First-principles data

NbWRuNi5 in Pmm2 was studied in r2SCAN meta-GGA, where its density equals 11.29 g cm⁻³, its mean nearest-neighbour distance equals 2.542 angstrom, its lattice parameter a equals 3.634 angstrom, its unit-cell edge length b equals 3.752 angstrom, its cell parameter along the c axis equals 7.239 angstrom and its average distance from the Ni site to its 12 nearest neighbors equals 2.592 angstrom.
Within HSE06 hybrid DFT, AlTlAgLiS$_{4}$ in I$\bar{4}$, no. 82 is found to have a density of 4.381 g cm⁻³, a mean nearest-neighbour distance of 2.355 angstrom, a lattice parameter a of 5.740 angstrom, a cell parameter along the c axis of 10.92 angstrom and an average distance from the Li site to its 4 nearest neighbors of 2.435 angstrom.